{"compound": "glassy InGaZnO₄", "system": "Ga atom (neighbours O at 1.88, 1.91, 1.95, 1.99 and 2.17 Å; nearest metal Zn at 3.07 Å; 4.42 Å from the defect) at an O vacancy (charge +1; the missing O was bonded to 3 In and 1 Ga; nearest metals In at 2.1 Å, In at 2.2 Å, In at 2.3 Å, Ga at 2.3 Å and Ga at 3.3 Å)", "method": "HSE06 on r²SCAN geometries", "remark": "a learned potential made the glass; it may ionize in a larger cell; this form is never the stable one in HSE06", "N_s↑ − N_s↓ in the atom's PAW sphere [electrons]": 0.005, "l = 1 projected spin population in the atom's PAW augmentation sphere [electrons]": 0.004, "local d spin magnetization in the PAW sphere [electrons]": 0.001}